Simulation summary

- V4Rh [C2/m]: HISS calculated band gap Eg 0.00 eV
- Ge5Se6 [C2/m], point defect S_Se (site 1 of 2), 16.7% S doping: GGA-PBEsol cell length a 6.601 Å, length of lattice vector b 11.38 Å, c lattice constant 6.677 Å, average distance from the dopant site to its 5 nearest neighbors 2.633 Å, per-atom volume change ΔV/V0 -1.605 %
- LaCuGe2(001) surface [Cmcm], 8.4 Å thick film: HSE work function 3.75 eV
- Sb3Te2Se2(010) surface [C2/m], 10.7 Å thick film: PET-OMAD-S (machine-learned potential) surface energy 0.38 J/m2
- TiV2Cr(110) surface [P4/mmm], 6.2 Å thick film: r²SCAN work function 4.69 eV
- Tl2ZrBr6, (001) film, about 12 Å thick (on the ordered crystal's own axes), with Cl for the outermost Br: HSE ionization potential (IP) 7.23 eV
- InGa2Te3, neutral point defect Ga_Te (site 6 of 6) in a sheet, 36-atom host supercell: r²SCAN calculated energy gap between occupied and unoccupied states 0.432 eV
- VSnSe4 [C2/m], sheet, 1 layer: r2SCAN+D3(BJ) ΔHf -0.51 eV/atom